Within DFT-r2SCAN, ytterbium beryllium fluoride (YbBeF4) [No. 14] is found to have a per-atom electron population of the occupied Yb(5d) states of 0.6, an occupied Yb 5d band center relative to the valence band maximum of -9.86 eV, a per-atom electron population of the occupied Yb(4f) states of 14, an occupied Yb 4f band center relative to the valence band maximum of -0.05 eV, a per-atom electron population of the occupied F(2p) states of 5.6 and an occupied F 2p band center relative to the valence band maximum of -9.36 eV.
Within DFT-r2SCAN, the Hf-Cu-Zn compound Hf2CuZn16 [No. 160] is found to have a per-atom electron population of the occupied Hf(5d) states of 3.9, a hafnium 5d band centre (filled states only, Fermi level at zero) of -2.15 eV, a per-atom electron population of the occupied Cu(3d) states of 9.8, a copper 3d band centre (filled states only, Fermi level at zero) of -3.30 eV, a per-atom electron population of the occupied Zn(3d) states of 10 and a zinc 3d band centre (filled states only, Fermi level at zero) of -8.00 eV.